DFT results

Within DFT-PBE, rhombohedral VCo2AlO6 (R3, no. 146) (remark: doubtful) is found to have a volume per atom of 9.3 Å³ per atom.
Within DFT-PBEsol, tetragonal ordered AlP0.25Sb0.25As0.5 (I-4, no. 82) (+1.6% equibiaxial strain in (001)) is found to have an out-of-plane strain ε⊥ for the (001) orientation of -1.676 %.